Simulation summary

Sc8PdCu2 in C2/m, #12, V_{Cu}⁰ defect, supercell of 33 atoms by PBEsol -> N(E) within ~0.4 eV of EF 1.075 states/eV per atom
AgCu5Zn4 in P4/mmm, #123, Au_{Ag} defect, 1 out of 4 by BLYP (remark: doubtful) -> N(E) within ~0.4 eV of EF 0.236 states/eV per atom